| Crystal | Space group | Method | Result |
|---|---|---|---|
| B1 Ba1 Cu1 Nd1 O5 | P4bm | r2SCAN | rms displacement at 298 K (Ba, c) 0.090 Å; rms displacement at 298 K (Ba, perpendicular to c) 0.081 Å; rms displacement at 298 K (Nd, c) 0.069 Å; rms displacement at 298 K (Nd, perpendicular to c) 0.063 Å; rms displacement at 298 K (Cu, c) 0.086 Å; rms displacement at 298 K (Cu, perpendicular to c) 0.061 Å |
| Cr2 Mg1 O6 | Amm2 | r²SCAN+U | rms displacement at 298 K (Mg, a) 0.096 Å; rms displacement at 298 K (Mg, b) 0.096 Å; rms displacement at 298 K (Mg, c) 0.162 Å; rms displacement at 298 K (Cr, a) 0.084 Å; rms displacement at 298 K (Cr, b) 0.106 Å; rms displacement at 298 K (Cr, c) 0.159 Å |
| As1 Ni1 O6 Sb1 | P3̄1c | r²SCAN+U | rms displacement at 298 K (Ni, c) 0.072 Å; rms displacement at 298 K (Ni, perpendicular to c) 0.069 Å; rms displacement at 298 K (Sb, c) 0.067 Å; rms displacement at 298 K (Sb, perpendicular to c) 0.050 Å; rms displacement at 298 K (As, c) 0.061 Å; rms displacement at 298 K (As, perpendicular to c) 0.052 Å |
| S3 Sb1 Y1 | P2₁/m | r²SCAN+rVV10 | rms displacement at 298 K (Y, a) 0.092 Å; rms displacement at 298 K (Y, b) 0.080 Å; rms displacement at 298 K (Y, c) 0.099 Å; rms displacement at 298 K (Sb, a) 0.107 Å; rms displacement at 298 K (Sb, b) 0.099 Å; rms displacement at 298 K (Sb, c) 0.099 Å |